DFT results

1. SnTiS$_4$ [P3m1], -3% (0001) biaxial strain: r²SCAN+D3(BJ) energy relative to the unstrained cell 22.40 meV/atom, mean in-plane stress, positive in tension -5.916 GPa
2. HgSr$_2$As$_2$ [Cmc2$_1$]: hybrid DFT (HSE06) formation energy -1.01 eV per atom
3. TiRh3 [Pm-3m], +3% uniaxial strain along [111]: PET-MAD-S 1.6 (machine-learned potential) lowest optical phonon at the zone centre (negative if imaginary) 148.5 cm⁻¹
4. Ru$_2$CaSiP [I4mm]: DFT (r2SCAN) formation energy -0.94 eV per atom
5. Ru$_2$LaGeSi [I4mm]: DFT (r2SCAN) formation energy -0.85 eV per atom
6. HgCd$_4$S$_5$ [I$\bar{4}$m2]: DFT (PBEsol) computed band gap 0.64 eV
7. Al3RhGa2 [Immm]: r²SCAN+rVV10 formation energy -0.28 eV per atom
8. Sc$_4$CSeS$_2$ [P2/m]: DFT (PBEsol) bulk modulus 112 GPa
9. Mg$_2$Be$_2$STe$_3$ [P$\bar{4}$m2]: vdW-DF3-opt1 volume 24.7 Å³ per atom
10. AuCuGa2O4 [P-6m2]: hybrid DFT (HSE06) elastic constant C13 104.5 GPa, elastic constant C33 485.7 GPa, elastic constant C44 29.89 GPa, Poisson's ratio (Hill average) 0.339, longitudinal speed of sound in a polycrystal 5.546 km/s, transverse speed of sound in a polycrystal 2.739 km/s
11. Ti$_6$O [P$\bar{3}$1m], +2% biaxial strain in (11$\bar{2}$0), no Poisson relaxation: SevenNet-l3i5 (machine-learned potential) (remark: without LO-TO splitting) highest zone-center phonon 412 cm⁻¹
12. K2VCl3F [Immm]: DFT (r2SCAN) (remark: not the ground state) volume 23.4 Å³ per atom
13. Ni$_5$Ta [F$\bar{4}$3m], -1.2% uniaxial strain parallel to [111]: DFT (PBEsol) lowest optical phonon at the zone centre (negative if imaginary) 97.90 cm⁻¹
14. SrBa$_3$O$_4$ [Pm$\bar{3}$m], shear strain of +4.5% between the [110] and [001] directions: MGGAC computed smallest direct gap 2.624 eV
15. InAl3B2Sb6 [P3m1]: DFT (r2SCAN) density 4.962 g/cm³, mean distance to the nearest neighbour 2.513 Å, lattice constant a 4.168 Å, lattice constant c 21.09 Å, mean distance from the Sb site to its first shell of neighbours 2.572 Å
16. W2Ru [Cmmm]: DFT (r2SCAN) volume 15.3 Å³ per atom